Calculated properties

transition-state theory on optB88-vdW//r2SCAN+rVV10 gives the reaction O-[C4H12NSi]* + Ru(dmpd)2 → O-Ru(dmpd)* + [C4H12NSi]dmpd (Ru(dmpd)2 = bis(2,4-dimethylpentadienyl)ruthenium) at a full inhibitor layer of bis(dimethylamino)dimethylsilane (bound by SiMe2(NMe2)2 + H* → SiC4H12N* + C2H7N; 2.1 per nm²), less one molecule per cell, on a-SiO$_{2}$ slab with 4.1 surface OH per nm² (supercell area 1.45 nm², p$_{gas}$ = 10 Pa) (remark: not checked against measurements; from a constrained structure, not a true saddle; one patch of a glass that a learned potential made; the final products' energy is unknown; the reference layer relaxed to a lower form; the slab has a lower form; with estimated vibrations) a log10 of net reaction events per site per second at 150 °C, disregarding competing reactions of -43.7, a log10 of net reaction events per site per second at 250 °C, disregarding competing reactions of -35.6 and a log10 of net reaction events per site per second at 350 °C, disregarding competing reactions of -30.1.